Computed values

Q: What does r2SCAN give for Ge3Ir2Lu3 [Cmcm]?
A: The magnetic moment is 0.00 μB per atom.

Task: estimate the r²SCAN+rVV10 result for AsBaLi [P-6m2].
Answer: calculated Kane energy of the transition across the least direct gap 3.40 eV

Task: estimate the Boltzmann equation in PET-MAD, on a structure that the potential relaxed and DFT didn't result for CuLa2S4Tl [Cmcm] (temperature: 300).
Answer: share of the lattice thermal conductivity that is tunnelling between modes at 300 K by the Boltzmann equation in a learned potential 22 %, share of the heat-carrying phonons' scattering that is by four-phonon collisions at 300 K by the Boltzmann equation in a learned potential 22 % and free path beyond which half of the heat is carried at 300 K by the Boltzmann equation in a learned potential 3.7 nm

Q: What does HSE06 give for F5RbTi [P4/m]?
A: The calculated band gap is 6.28 eV.